Compound & Space group & Case & Functional & Remark & Result \\
\hline
Mn$_{7}$NiN$_{2}$ & #123 & - & MACE-MPA-0 (machine-learned potential) & - & C$_{44}$ 96.36 GPa; Poisson's ratio (Voigt–Reuss–Hill average) 0.212; aggregate compressional wave velocity V$_{P}$ 6.163 km s⁻¹; transverse acoustic velocity v$_{T}$ in polycrystalline form 3.726 km s⁻¹; elastic Debye temperature θ$_{D}$ 560.5 K \\
Sc$_{2}$In$_{3}$AlN$_{6}$ & #156 & +2.4% (0001) biaxial strain & HSE06 & - & a 3.262 Å; c-axis lattice parameter 15.42 Å; mass density 6.372 g/cm^3; mean NN distance 2.259 Å; shortest Al–neighbor distance in the first coordination shell 2.177 Å; longest Al bond length in the first coordination shell 2.178 Å \\
Pd$_{2}$GaPb$_{3}$ & #42 & - & PET-OMAD-S (machine-learned potential) & - & bulk modulus B 75 GPa \\
L10 FeNi & P4/mmm & - & WC & doubtful: it includes the strain energy of another functional's geometry & relative energy E$_{rel}$ vs. the CsCl-type polymorph -166.1 meV/atom \\
Zr$_{2}$CuAsP & #156 & at 10 gigapascals & HSE06 & - & volume 16 Å^3/atom \\
Ti$_{2}$GaC & #160 & - & r2SCAN & - & a 3.059 Å; c-axis lattice parameter 20.19 Å; mass density 5.404 g/cm^3; mean NN distance 2.284 Å; shortest Ti–neighbor distance in the first coordination shell 2.091 Å; longest Ti bond length in the first coordination shell 2.118 Å \\
Nb$_{3}$MoRu$_{2}$ & #123 & - & MACE-MPA-0 (machine-learned potential) & - & bulk modulus B 227 GPa \\
Hf3B2N & P-3m1 & -2.4% uniaxial strain along [0001] & HSE06 & - & N(E) within ~0.2 eV of E$_{F}$ 0.215 states/eV per atom; strain energy per atom 6.834 meV/atom; uniaxial tensile stress (negative in compression) -6.803 GPa \\
NaLiCuF6 & P-31m & - & N12 & doubtful: it includes the strain energy of another functional's geometry & energy relative to the P312 ordering 186.0 meV/atom \\
Cu6S5Se & R3m & - & PBEsol & - & ΔE$_{f}$ -0.2 eV per atom \\
SiMnSe$_{4}$ & #12 & under biaxial strain of +1% in the (100) plane, other dimensions fixed & HSE12s & - & total magnetic moment per atom 0.5 μ_B/atom \\
PbZn2SnSe4 & Pmmm & - & LDA & - & N(E) within ~0.2 eV of E$_{F}$ 0.228 states/eV per atom \\